Relaxed structures from a DFT study of the reaction O-H* + Si2Cl6 → O-Si(SiCl3)Cl2* + HCl (first ligand exchange; SiCl3 = trichlorosilyl) on Si(100)-(2×1), with one OH and one H on each dimer, and every OH on the same side of the row

They can include metastable forms, forms that only their symmetry keeps from distorting, and reference structures, such as a clean host or a free molecule. Many lattices were held, and may come from another functional. Learned potentials proposed many of the starting structures, and made any amorphous part.

A slab (24 H, 4 O and 56 Si atoms), relaxed in r2SCAN+rVV10 with the first 32 atoms held:
84
Lattice="10.8715 0 0 0 10.8715 0 0 0 27.5" pbc="T T F"
H 0.806 0.806 6.006
H 6.239 0.804 6
H 1.912 1.912 6.006
H 7.35 1.914 6
H 3.524 3.524 6.006
H 8.957 3.522 6
H 4.63 4.63 6.006
H 10.068 4.632 6
H 0.804 6.239 6
H 6.242 6.242 6.006
H 7.348 7.348 6.006
H 1.914 7.35 6
H 3.522 8.957 6
H 8.959 8.959 6.006
H 4.632 10.068 6
H 10.066 10.066 6.006
Si 0 0 6.928
Si 5.436 0 6.928
Si 2.718 2.718 6.928
Si 8.154 2.718 6.928
Si 0 5.436 6.928
Si 5.436 5.436 6.928
Si 2.718 8.154 6.928
Si 8.154 8.154 6.928
Si 4.077 1.359 8.287
Si 9.513 1.359 8.287
Si 1.359 4.077 8.287
Si 6.795 4.077 8.287
Si 4.077 6.795 8.287
Si 9.513 6.795 8.287
Si 1.359 9.513 8.287
Si 6.795 9.513 8.287
Si 8.131 0.024 9.642
Si 5.457 2.702 9.644
Si 10.848 2.741 9.641
Si 8.173 5.412 9.641
Si 2.696 5.459 9.644
Si 0.027 8.132 9.641
Si 5.412 8.177 9.642
Si 2.738 10.848 9.643
Si 1.355 1.358 10.917
Si 4.079 4.085 10.926
Si 6.788 6.79 10.917
Si 9.518 9.515 10.912
Si 6.794 1.364 11.075
Si 9.51 4.075 11.075
Si 1.364 6.797 11.081
Si 4.073 9.509 11.078
Si 2.73 2.704 12.229
Si 8.174 8.135 12.214
Si 0.002 10.868 12.242
Si 5.435 5.442 12.258
Si 8.156 2.716 12.478
Si 0.006 5.428 12.467
Si 2.726 8.148 12.49
Si 5.436 10.87 12.464
Si 9.579 1.284 13.735
Si 4.013 1.423 13.724
Si 1.438 3.997 13.7
Si 6.728 4.146 13.728
Si 9.451 6.855 13.716
Si 6.873 9.425 13.672
Si 1.293 9.583 13.725
Si 4.151 6.728 13.767
Si 2.221 0.499 14.944
Si 0.52 2.207 14.938
Si 4.934 3.216 14.936
Si 7.654 5.944 14.933
Si 10.372 8.651 14.926
Si 8.639 10.337 14.921
Si 3.213 4.921 14.955
Si 5.956 7.677 14.959
H 2.577 0.14 16.348
H 5.3 2.842 16.336
H 8.04 5.571 16.331
H 10.724 8.294 16.334
O 0.177 2.595 16.531
O 2.774 5.381 16.488
O 5.55 8.176 16.485
O 8.055 10.646 16.457
H 10.368 3.265 16.656
H 6.113 8.871 16.846
H 2.33 4.71 17.016
H 8.675 0.173 17.077

A slab (5 Cl, 23 H, 4 O and 58 Si atoms), relaxed in r2SCAN+rVV10 with the first 32 atoms held:
90
Lattice="10.8715 0 0 0 10.8715 0 0 0 27.5" pbc="T T F"
H 0.806 0.806 6.005
H 6.239 0.804 6
H 1.912 1.912 6.005
H 7.35 1.914 6
H 3.524 3.524 6.005
H 8.957 3.522 6
H 4.63 4.63 6.005
H 10.068 4.632 6
H 0.804 6.239 6
H 6.242 6.242 6.005
H 7.348 7.348 6.005
H 1.914 7.35 6
H 3.522 8.957 6
H 8.959 8.959 6.005
H 4.632 10.068 6
H 10.066 10.066 6.005
Si 0 0 6.928
Si 5.436 0 6.928
Si 2.718 2.718 6.928
Si 8.154 2.718 6.928
Si 0 5.436 6.928
Si 5.436 5.436 6.928
Si 2.718 8.154 6.928
Si 8.154 8.154 6.928
Si 4.077 1.359 8.287
Si 9.513 1.359 8.287
Si 1.359 4.077 8.287
Si 6.795 4.077 8.287
Si 4.077 6.795 8.287
Si 9.513 6.795 8.287
Si 1.359 9.513 8.287
Si 6.795 9.513 8.287
Si 8.131 0.024 9.642
Si 5.459 2.699 9.64
Si 10.849 2.739 9.644
Si 8.177 5.407 9.639
Si 2.695 5.46 9.642
Si 0.025 8.134 9.64
Si 5.412 8.177 9.642
Si 2.733 10.851 9.644
Si 1.349 1.356 10.93
Si 4.081 4.082 10.916
Si 6.793 6.786 10.909
Si 9.516 9.515 10.915
Si 6.797 1.365 11.075
Si 9.511 4.071 11.081
Si 1.361 6.799 11.077
Si 4.071 9.514 11.074
Si 2.735 2.708 12.227
Si 5.445 5.431 12.241
Si 8.173 8.129 12.211
Si 10.864 10.865 12.259
Si 5.436 0.003 12.46
Si 8.154 2.713 12.488
Si 0.003 5.434 12.467
Si 2.721 8.153 12.48
Si 4.019 1.431 13.724
Si 1.447 4.011 13.696
Si 6.727 4.146 13.732
Si 4.152 6.722 13.725
Si 9.448 6.855 13.719
Si 6.868 9.422 13.66
Si 1.291 9.577 13.736
Si 9.559 1.271 13.76
Si 2.229 0.5 14.937
Si 0.525 2.216 14.895
Si 4.933 3.225 14.947
Si 3.213 4.935 14.949
Si 7.651 5.944 14.935
Si 5.946 7.665 14.929
Si 10.37 8.643 14.94
Si 8.616 10.31 14.945
H 2.591 0.162 16.345
H 5.303 2.852 16.346
H 8.021 5.59 16.338
H 10.723 8.266 16.343
O 0.141 2.741 16.434
O 2.666 5.344 16.461
O 5.479 8.123 16.458
O 7.963 10.551 16.46
H 6.032 8.806 16.859
H 3.225 5.928 16.985
H 8.576 10.804 17.162
Si 10.565 2.387 17.927
Cl 10.72 0.349 18.231
Cl 8.612 2.895 18.22
Cl 3.01 2.956 18.988
Si 1.09 3.452 19.448
Cl 0.84 5.467 19.356
Cl 0.665 2.815 21.333

A slab (5 Cl, 23 H, 4 O and 58 Si atoms), relaxed in r2SCAN+rVV10 with the first 32 atoms held:
90
Lattice="10.8715 0 0 0 10.8715 0 0 0 27.5" pbc="T T F"
H 0.806 0.806 6.005
H 6.239 0.804 6
H 1.912 1.912 6.005
H 7.35 1.914 6
H 3.524 3.524 6.005
H 8.957 3.522 6
H 4.63 4.63 6.005
H 10.068 4.632 6
H 0.804 6.239 6
H 6.242 6.242 6.005
H 7.348 7.348 6.005
H 1.914 7.35 6
H 3.522 8.957 6
H 8.959 8.959 6.005
H 4.632 10.068 6
H 10.066 10.066 6.005
Si 0 0 6.928
Si 5.436 0 6.928
Si 2.718 2.718 6.928
Si 8.154 2.718 6.928
Si 0 5.436 6.928
Si 5.436 5.436 6.928
Si 2.718 8.154 6.928
Si 8.154 8.154 6.928
Si 4.077 1.359 8.287
Si 9.513 1.359 8.287
Si 1.359 4.077 8.287
Si 6.795 4.077 8.287
Si 4.077 6.795 8.287
Si 9.513 6.795 8.287
Si 1.359 9.513 8.287
Si 6.795 9.513 8.287
Si 8.131 0.024 9.642
Si 5.46 2.697 9.639
Si 10.849 2.739 9.644
Si 8.178 5.406 9.639
Si 2.695 5.46 9.642
Si 0.023 8.135 9.64
Si 5.412 8.176 9.641
Si 2.732 10.852 9.645
Si 1.348 1.357 10.932
Si 4.081 4.079 10.913
Si 6.794 6.785 10.907
Si 9.516 9.517 10.918
Si 6.797 1.364 11.077
Si 9.512 4.069 11.082
Si 1.359 6.8 11.075
Si 4.073 9.515 11.074
Si 2.736 2.709 12.228
Si 5.447 5.426 12.237
Si 8.171 8.128 12.211
Si 10.862 10.868 12.265
Si 5.436 0.002 12.463
Si 8.155 2.711 12.49
Si 0.004 5.435 12.466
Si 2.721 8.154 12.476
Si 4.016 1.428 13.726
Si 1.45 4.016 13.696
Si 6.729 4.145 13.734
Si 4.152 6.719 13.712
Si 9.448 6.856 13.718
Si 6.869 9.42 13.664
Si 1.292 9.577 13.736
Si 9.557 1.274 13.771
Si 2.223 0.503 14.939
Si 0.527 2.224 14.899
Si 4.933 3.223 14.943
Si 3.222 4.938 14.948
Si 7.65 5.948 14.933
Si 5.938 7.661 14.923
Si 10.373 8.64 14.94
Si 8.618 10.308 14.952
H 5.295 2.852 16.344
H 8.015 5.602 16.339
H 10.73 8.251 16.337
H 2.574 0.164 16.35
O 0.179 2.733 16.442
O 2.717 5.353 16.474
O 5.445 8.098 16.45
O 7.959 10.532 16.464
H 3.266 5.989 16.945
H 5.989 8.772 16.877
H 8.462 0.172 17.108
Cl 8.348 2.698 17.731
Si 10.367 3.062 17.844
Cl 10.644 4.996 18.382
Cl 10.82 10.577 18.6
Si 0.409 1.559 19.354
Cl 2.433 1.757 19.4
Cl 10.529 1.715 21.234

A slab (5 Cl, 23 H, 4 O and 58 Si atoms), relaxed in r2SCAN+rVV10 with the first 32 atoms held:
90
Lattice="10.8715 0 0 0 10.8715 0 0 0 27.5" pbc="T T F"
H 0.806 0.806 6.006
H 6.239 0.804 6
H 1.912 1.912 6.006
H 7.35 1.914 6
H 3.524 3.524 6.006
H 8.957 3.522 6
H 4.63 4.63 6.006
H 10.068 4.632 6
H 0.804 6.239 6
H 6.242 6.242 6.006
H 7.348 7.348 6.006
H 1.914 7.35 6
H 3.522 8.957 6
H 8.959 8.959 6.006
H 4.632 10.068 6
H 10.066 10.066 6.006
Si 0 0 6.928
Si 5.436 0 6.928
Si 2.718 2.718 6.928
Si 8.154 2.718 6.928
Si 0 5.436 6.928
Si 5.436 5.436 6.928
Si 2.718 8.154 6.928
Si 8.154 8.154 6.928
Si 4.077 1.359 8.287
Si 9.513 1.359 8.287
Si 1.359 4.077 8.287
Si 6.795 4.077 8.287
Si 4.077 6.795 8.287
Si 9.513 6.795 8.287
Si 1.359 9.513 8.287
Si 6.795 9.513 8.287
Si 8.131 0.024 9.642
Si 5.459 2.696 9.64
Si 10.849 2.74 9.645
Si 8.178 5.411 9.641
Si 2.695 5.458 9.641
Si 0.022 8.133 9.641
Si 5.413 8.177 9.643
Si 2.736 10.853 9.645
Si 1.354 1.361 10.929
Si 4.077 4.077 10.915
Si 6.796 6.791 10.913
Si 9.511 9.513 10.916
Si 6.797 1.363 11.077
Si 9.512 4.074 11.081
Si 1.358 6.794 11.075
Si 4.075 9.516 11.075
Si 2.73 2.714 12.24
Si 5.448 5.423 12.231
Si 8.166 8.137 12.229
Si 10.869 10.862 12.245
Si 5.439 0.002 12.47
Si 8.155 2.714 12.483
Si 0.002 5.434 12.475
Si 2.72 8.15 12.468
Si 9.568 1.271 13.738
Si 4.021 1.432 13.729
Si 1.442 4.014 13.72
Si 6.725 4.142 13.731
Si 4.152 6.715 13.699
Si 9.447 6.859 13.728
Si 6.866 9.43 13.695
Si 1.289 9.569 13.723
Si 2.231 0.485 14.924
Si 0.526 2.195 14.896
Si 7.646 5.943 14.932
Si 5.928 7.65 14.926
Si 10.371 8.65 14.944
Si 4.931 3.229 14.953
Si 3.219 4.949 14.955
Si 8.631 10.335 14.954
H 2.572 0.133 16.335
H 8 5.589 16.337
H 10.74 8.283 16.345
H 5.303 2.854 16.35
O 0.095 2.643 16.45
O 2.712 5.407 16.467
O 5.398 8.047 16.454
O 8.028 10.644 16.473
H 3.269 6.047 16.924
H 5.943 8.683 16.932
H 8.655 0.096 17.132
Si 0.32 2.397 18.017
Cl 10.639 0.464 18.492
Cl 10.212 5.771 18.541
Cl 2.262 2.627 18.572
Cl 7.874 3.396 18.574
Si 9.781 3.871 19.123
Cl 9.962 3.716 21.141

A slab (5 Cl, 23 H, 4 O and 58 Si atoms), relaxed in r2SCAN+rVV10 with the first 32 atoms held:
90
Lattice="10.8715 0 0 0 10.8715 0 0 0 27.5" pbc="T T F"
H 0.806 0.806 6.006
H 6.239 0.804 6
H 1.912 1.912 6.006
H 7.35 1.914 6
H 3.524 3.524 6.006
H 8.957 3.522 6
H 4.63 4.63 6.006
H 10.068 4.632 6
H 0.804 6.239 6
H 6.242 6.242 6.006
H 7.348 7.348 6.006
H 1.914 7.35 6
H 3.522 8.957 6
H 8.959 8.959 6.006
H 4.632 10.068 6
H 10.066 10.066 6.006
Si 0 0 6.928
Si 5.436 0 6.928
Si 2.718 2.718 6.928
Si 8.154 2.718 6.928
Si 0 5.436 6.928
Si 5.436 5.436 6.928
Si 2.718 8.154 6.928
Si 8.154 8.154 6.928
Si 4.077 1.359 8.287
Si 9.513 1.359 8.287
Si 1.359 4.077 8.287
Si 6.795 4.077 8.287
Si 4.077 6.795 8.287
Si 9.513 6.795 8.287
Si 1.359 9.513 8.287
Si 6.795 9.513 8.287
Si 8.131 0.025 9.641
Si 5.459 2.698 9.641
Si 10.848 2.74 9.645
Si 8.178 5.409 9.64
Si 2.695 5.459 9.642
Si 0.024 8.132 9.64
Si 5.413 8.177 9.642
Si 2.735 10.853 9.644
Si 1.353 1.359 10.928
Si 4.078 4.079 10.917
Si 6.795 6.789 10.911
Si 9.514 9.513 10.913
Si 6.798 1.365 11.076
Si 9.511 4.074 11.082
Si 1.359 6.795 11.076
Si 4.073 9.515 11.075
Si 2.731 2.712 12.235
Si 5.448 5.427 12.236
Si 8.169 8.136 12.22
Si 10.868 10.862 12.247
Si 5.439 0.004 12.464
Si 8.155 2.715 12.487
Si 0.002 5.434 12.473
Si 2.722 8.149 12.473
Si 9.568 1.272 13.743
Si 4.022 1.432 13.725
Si 1.443 4.012 13.713
Si 6.726 4.146 13.736
Si 4.155 6.72 13.712
Si 9.446 6.859 13.723
Si 6.869 9.429 13.679
Si 1.289 9.569 13.724
Si 2.234 0.485 14.923
Si 0.53 2.196 14.896
Si 7.648 5.949 14.936
Si 5.937 7.664 14.93
Si 10.37 8.647 14.943
Si 8.628 10.329 14.948
Si 4.931 3.227 14.952
Si 3.216 4.945 14.952
H 2.581 0.14 16.334
H 5.299 2.841 16.348
H 8.014 5.599 16.338
H 10.732 8.271 16.343
O 0.106 2.651 16.45
O 2.686 5.389 16.46
O 5.438 8.097 16.458
O 8.005 10.623 16.463
H 5.992 8.754 16.896
H 3.263 5.975 16.962
H 8.628 0.065 17.133
Si 0.293 2.347 18.011
Cl 10.676 0.374 18.39
Cl 7.803 3.215 18.437
Cl 2.208 2.627 18.63
Cl 10.055 5.653 18.735
Si 9.656 3.701 19.138
Cl 9.726 3.39 21.145
